Computed values

## gas-phase fragmentation of the IrO₂F⁻ anion to F⁻ and neutral IrO₂
ωB97M-V//ωB97X-D3(BJ) results
remark: not checked against measurements
dissociation energy at 0 K: 3.38 eV